Calculated properties

InGaZnO4 in No. 10, V_{O}–V_{O}, with its cations ordered, on the O site with 1 Ga + 3 In neighbours at a mean 2.15 Å and the O site with 1 Ga + 3 In neighbours at a mean 2.15 Å, net spin 1 μB at charge +3 and 0 μB at charge +2 by DFT (r2SCAN) (remark: one charge is never the lowest (negative U); this method missed its lab check) -> ε(3+/2+) − Ev 0.60 eV, Ec − ε(3+/2+) 1.19 eV
β-Si3N4 in P63/m, Pt on Si's site, net spin 1 μB at charge -3 and 0 μB at charge -4 by HISS (remark: an unsure charge correction; this method missed its lab check) -> ε(3-/4-) − Ev 5.04 eV, Ec − ε(3-/4-) 1.59 eV
4H-SiC, N_{i} center, net spin 0 μB at charge +1 and 1 μB at charge 0 by HISS (remark: this method missed its lab check) -> ε(+/0) − Ev 1.12 eV, donor ionization energy (+/0) 2.56 eV
polar orthorhombic HfO2 in No. 29, Ru_{Hf} center by hybrid DFT (HSE06) (remark: less sure for a partly filled d or f shell; the host's gap may be too narrow) -> ε(-/2-) − Ev 3.97 eV, Ec − ε(-/2-) 2.10 eV, ε(2-/4-) − Ev 4.87 eV, Ec − ε(2-/4-) 1.20 eV
Ag_S in free-standing monolayer 2H-MoS2 by hybrid DFT (HSE06) (remark: such values missed their lab check) -> ε(+/0) − Ev 0.83 eV, donor ionization energy (+/0) 1.39 eV, ε(+1/0) − E_vac -5.54 eV, acceptor ionization energy (0/-) 1.77 eV, Ec − ε(0/-) 0.45 eV, ε(0/-1) − E_vac -4.61 eV
GeSi3 in P-4m2, Er on Si's site, an ordered alloy, on the 2g site with 2 Si + 2 Ge neighbours at a mean 2.38 Å by DD-RSH-CAM (remark: a charge may not be stable; this method missed its lab check; 4f levels left out) -> ε(+/0) − Ev 0.24 eV, donor ionization energy (+/0) 0.65 eV, acceptor ionization energy (0/-) 0.25 eV, Ec − ε(0/-) 0.64 eV
HfSiO4 in No. 141, V_{Hf} center, net spin 1 μB at charge -3 and 0 μB at charge -4 by DD-r²SCAN (remark: one charge is never the lowest (negative U)) -> ε(3-/4-) − Ev 2.79 eV, Ec − ε(3-/4-) 5.80 eV
HfZrO4 in No. 65, P_{Zr} center by DD-RSH-CAM (remark: this method missed its lab check) -> ε(+/-) − Ev 4.45 eV, Ec − ε(+/-) 2.00 eV